According to r2SCAN meta-GGA, ZnInGa2As3Te (space group Cmc21, No. 36) has a magnetic moment of 0.00 μB per atom.

At the r2SCAN meta-GGA level, Ni2AuSn4 intermetallic (space group R-3m, No. 166) shows a magnetic moment of 0.00 μB per atom.

At the r2SCAN meta-GGA level, the yttrium hafnium sulfide Y2HfS5 (space group C2/m, No. 12) shows a magnetic moment of 0.00 μB per atom.

According to r2SCAN meta-GGA, Ba3SrSn2RuO10 (space group P4/nmm, No. 129) (remark: the magnetic order is undecided) has a magnetic moment of 0.12 μB per atom.

According to r2SCAN meta-GGA, the uranium zirconium carbide UZr2C3 (space group Fddd, No. 70) has a magnetic moment of 0.00 μB per atom.

At the r2SCAN meta-GGA level, LuPtAl (space group Pnma) shows a magnetic moment of 0.00 μB per atom.

According to r2SCAN meta-GGA, the vanadium cadmium carbide V16Cd8C11 (space group R-3m, No. 166) has a magnetic moment of 0.00 μB per atom.

At the HSE06 hybrid DFT level, Ca2Si3O8 (space group P21/c, No. 14) shows a magnetic moment of 0.00 μB per atom.

According to r2SCANh, the neodymium copper antimonide Nd3Cu3Sb4 (space group I-43d, No. 220) (remark: 4f moments left out) has a magnetic moment of 0.00 μB per atom.

According to r2SCAN meta-GGA, the nickel thorium oxide Ni2Th13O24 (space group P4/mmm, No. 123) has a magnetic moment of 0.00 μB per atom.

According to HSE06 hybrid DFT, the strontium gallium sulfide Sr8Ga16S31 (space group P1, No. 1) has a magnetic moment of 0.00 μB per atom.

At the r2SCAN meta-GGA level, the zinc indium gallium oxide Zn5InGaO8 (space group P21/m, No. 11) shows a magnetic moment of 0.00 μB per atom.

According to r2SCAN meta-GGA, the lithium silver indium fluoride Li7Ag32InF40 (space group P-4, No. 81) has a magnetic moment of 0.00 μB per atom.

At the r2SCAN meta-GGA level, the hafnium antimonide Hf3Sb2 (space group I4/mmm, No. 139) shows a magnetic moment of 0.00 μB per atom.

At the r2SCAN meta-GGA level, La3Cu4Sn4 (space group Immm) shows a magnetic moment of 0.00 μB per atom.

At the r2SCAN+D4 level, the hafnium titanium telluride HfTiTe (space group P4/nmm, No. 129) (remark: the magnetic order is undecided) shows a magnetic moment of 0.00 μB per atom.

At the r2SCAN+D4 level, LiB28N28 (space group P-1, No. 2) (remark: the magnetic order is undecided) shows a magnetic moment of 0.02 μB per atom.

At the HSE06 hybrid DFT level, the lanthanum ruthenium tungsten oxide La4RuW5O24 (space group P1, No. 1) (remark: the magnetic order is undecided) shows a magnetic moment of 0.06 μB per atom.

According to r2SCAN meta-GGA, RhPO4 (rhodium phosphate) (space group Cmcm, No. 63) has a magnetic moment of 0.00 μB per atom.

According to HSE06+D3, Sb3AsO6 (space group P-1, No. 2) has a magnetic moment of 0.00 μB per atom.

At the r2SCAN+rVV10 level, CsY10O10 (space group I4/mmm) (remark: the magnetic order is undecided) shows a magnetic moment of 0.02 μB per atom.

At the r2SCAN meta-GGA level, TaNi (space group P4/nmm) shows a magnetic moment of 0.00 μB per atom.

According to r2SCAN meta-GGA, the lanthanum copper antimonide La6Cu5Sb8 (space group P2221, No. 17) has a magnetic moment of 0.00 μB per atom.

At the HSE06 hybrid DFT level, the scandium hafnium oxide Sc4Hf3O12 (space group R3, No. 146) shows a magnetic moment of 0.00 μB per atom.

According to r2SCAN meta-GGA, La3MgGa3Ge2O14 (space group P321, No. 150) has a magnetic moment of 0.00 μB per atom.

According to r2SCAN+rVV10, WSiO5 (space group I4/m, No. 87) has a magnetic moment of 0.00 μB per atom.

According to r2SCAN meta-GGA, the scandium iron bromide Sc2Fe2Br (space group P63/mmc, No. 194) (remark: the magnetic order is undecided) has a magnetic moment of 0.00 μB per atom.

At the r2SCAN meta-GGA level, the nickel gold oxide NiAu2O2 (space group R-3m, No. 166) shows a magnetic moment of 0.15 μB per atom.

At the r2SCAN+rVV10 level, Sr4Bi2ScAlO12 (space group P-1, No. 2) shows a magnetic moment of 0.00 μB per atom.

According to HSE06 hybrid DFT, the nickel ruthenium aluminum telluride Ni3Ru3Al4Te2 (space group P-4m2, No. 115) has a magnetic moment of 0.00 μB per atom.

According to r2SCAN meta-GGA, RhVO4 (space group I41md) has a magnetic moment of 0.00 μB per atom.

At the r2SCAN+rVV10 level, the palladium hafnium fluoride PdHfF8 (space group C2/m, No. 12) shows a magnetic moment of 0.00 μB per atom.